Computed values

When gaseous RhCp(py) (name: (cyclopentadienyl)(pyridine)rhodium) is calculated with ωB97M-V//ωB97X-D3(BJ) (remark: not checked against measurements; spin-contaminated; lacks the spin-orbit correction), the VDE of the rearranged anion is 1.78 eV.

When gaseous WClBr4⁻ (anion of: tetrabromochlorotungsten) is calculated with ωB97M-V//ωB97X-D3(BJ), the ground-state spin multiplicity (2S + 1) is 3.

When an interstitial C atom in Ge (experimental lattice parameters, q = +1, point group C_2v) is calculated with PBEsol, the minimum C-Ge bond distance at the defect in the 64-site cell with one k-point is 1.859 Å.

We ran r2SCAN + SOC on ZrBi (space group Cmcm, No. 63) (r2SCAN-relaxed structure, a < b < c) and found that its vF (Fermi-surface average) is 2.43 ×10⁵ m/s.

When LaPd5 (space group P6/mmm, No. 191) (structure optimized with r2SCAN) is calculated with PBEsol, the vF (Fermi-surface average) is 3.66 ×10⁵ m/s.

We ran binary-encounter-Bethe (BEB) theory on Hartree-Fock orbitals with an ωB97M-V threshold on gaseous InMe2I (name: iododimethylindium) (remark: not checked against measurements) and found that its k_ion (Maxwellian electrons, kBT = 2 eV) is 7.5e-16 m³/s, its k_ion (Maxwellian electrons, kBT = 3 eV) is 5.1e-15 m³/s, its k_ion (Maxwellian electrons, kBT = 5 eV) is 2.8e-14 m³/s and its k_ion (Maxwellian electrons, kBT = 10 eV) is 1.2e-13 m³/s.

When In on Si's site next to interstitial Si in diamond cubic Si (space group Fd-3m) (in its lowest form at each charge) is calculated with HSE06, the formation energy change ΔE_form of the defect in charge state 0 for a -1.5% hydrostatic change in cell volume is 185 meV, the formation energy change ΔE_form of the defect in charge state 0 for a +1.5% hydrostatic change in cell volume is -184 meV and the change in defect formation energy at -1% strain under uniaxial stress along [110] for charge state 0, most favorable orientation is 32 meV.

When a Zn atom (bonded to 5 O at 1.92 to 2.17 Å) in non-crystalline In–Ga–Zn oxide with [In]:[Ga]:[Zn] = 1:4:1 (sample 2, generated by quenching, no defect introduced) is calculated with r2SCAN (remark: such values missed their lab check; a learned potential made the glass), the ⁶⁷Zn NMR quadrupolar coupling parameter C_Q is 19.0 MHz and the electric-field-gradient (EFG) asymmetry η is 0.69.

We ran transition-state theory with Eckart tunneling on PW6B95-D3(BJ)//ωB97X-D3(BJ) on the vapor-phase oxidative addition (OA) step CuCl + SiH2Cl2 → Cu(SiH2Cl)Cl2 (remark: the same calculation in ωB97M-V missed its lab check on rates; needs a change of spin, so may be far slower; may be far slower at low pressure; a path in another spin may be far faster) and found that its triplet-channel log₁₀[k∞(100 °C)/(cm³ molecule⁻¹ s⁻¹)] is -45.3, its triplet-channel log₁₀[k∞(200 °C)/(cm³ molecule⁻¹ s⁻¹)] is -38.4, its triplet-channel log₁₀[k∞(300 °C)/(cm³ molecule⁻¹ s⁻¹)] is -33.9 and its triplet-channel log₁₀[k∞(400 °C)/(cm³ molecule⁻¹ s⁻¹)] is -30.7.

When the gas-phase silylation Ru(CH3)Cp(CO)2 + SiH4 → Ru(SiH3)Cp(CO)2 + CH4 is calculated with PBE0-D3(BJ)//ωB97X-D3(BJ) (remark: not checked against measurements), the H(products) − H(reactants) at 298 K is -135.3 kJ/mol.

We ran r2SCAN on an interstitial N atom complexed with antisite Si on the C sublattice in 4H-SiC (4H, q = +1, C site (4 × Si at 1.88–1.90 Å)) (remark: such values missed their lab check) and found that its C 1s binding energy shift relative to defect-free bulk in the initial-state approximation (single atom 2.4 Å from the defect centre) is 1.90 eV, its initial-state C 1s core-level binding-energy shift relative to the perfect crystal (single atom 3.0 Å from the defect center, lower value of the 2 inequivalent sites at that distance) is 0.17 eV, its initial-state C 1s core-level binding energy shift relative to the pristine crystal for an atom 3.0 Å from the defect center (higher value of 2 inequivalent site types at that distance) is 0.40 eV, its C 1s binding energy shift relative to defect-free bulk in the initial-state approximation (single atom 3.2 Å from the defect centre) is 0.64 eV, its initial-state chemical shift of the carbon 1s binding energy, referenced to the perfect host, for the atom with the 3rd highest value among 3 distinct kinds located 3.3 Å from the centre of the defect is 0.03 eV and its initial-state C 1s core-level binding energy shift relative to the pristine crystal for an atom 3.3 Å from the defect center (2nd highest value among 3 inequivalent site types at that distance) is 0.21 eV.

When the hcp Ru(0001) / 2 atomic planes of bcc Ta(110) / hcp Ru(0001) junction (listed from the bottom up, matched at 11:9:11 surface cells, strained by up to 0.1%, each crystal's close-packed rows turned from the last one's by 5° then 5°) is calculated with PBEsol + Landauer transport (remark: the same calculation in r2SCAN missed its lab check on sharp joins of pure metals; an idealized interface), the ASR (area-specific resistance) is 1.27 fΩ m², the ⟨R⟩, average electron reflection probability is 68.1 % and the Landauer G/A is 0.5362 ×10¹⁵ S/m².

We ran r2SCAN ΔSCF on r2SCAN+rVV10 geometries on a surface Hf atom (bonded to 7 O; 1.5 Å below the surface's top heavy atom; one of 4 alike) of hydroxylated (001) face of monoclinic-phase HfO2 bearing 7.6 bridging OH groups per square nanometer (remark: its lab check passed, but had no case like this; its calibration, in a metal, may not carry over; less sure for a transition metal in a compound) and found that its Hf 4f7/2 ionization potential (IP, relative to vacuum, aligned to one experimental line) is 21.54 eV.

We ran CCSD(T)//PBE0-D3(BJ) on the gas-phase reaction AsCl2 → AsCl + Cl and found that its bond dissociation enthalpy at 298 K is 294.7 kJ/mol.

When an interstitial F atom complexed with an interstitial F atom in GaN (charge -1, spin 1/2, about Cs symmetry, nucleus: Ga with 4 N at 1.96 to 1.97 Å, 1.96 Å from the atom with the most spin) is calculated with HSE06 (remark: the isotropic part lacks core polarization), the ⁶⁹Ga principal hyperfine coupling constant (smallest in magnitude) is -51.9 MHz, the middle principal value of A(⁶⁹Ga) by magnitude is -53.7 MHz and the ⁶⁹Ga A-tensor eigenvalue of largest magnitude is -55.3 MHz.

We ran PBEsol + Boltzmann transport on fcc Al(100) roughened by a half-monolayer strip of its own atoms between two straight steps (step-step distance approx. 14.1 Å, in-plane cell area 80 Å²) (remark: the same calculation in r2SCAN missed its lab check) and found that its drift-momentum loss fraction 1 − p on electron scattering (specular = 0) is 0.345, its thickness-normalized surface resistivity contribution, Δρ·t per surface, thick film, current-direction average is 3.65 μΩ cm nm, its Δρ·d per surface (thick-film limit, current along [011], parallel to the steps) is 2.70 μΩ cm nm and its single-surface contribution to Δρ·d in a thick film with [01-1] current transverse to the steps is 4.59 μΩ cm nm.